Computed values

[r2SCAN+rVV10] α-cristobalite SiO2(101) surface with 4.9 single silanol groups per nm², band of the Mo-O stretch of OH bonded to Mo (one mode per cell) at the reacting site before the step O-MoCl3(OH)* + H2O → O-MoCl2(OH)2* + HCl (earlier: MoCl5 binds at O-H and loses Cl as HCl, then H2O replaces the grafted group's Cl with OH, releasing HCl), 1.6 nm² cell (remark: not checked against measurements; less sure, as it couples to atoms that were held): infrared intensity per cell for polarization perpendicular to the surface = 2.0 km/mol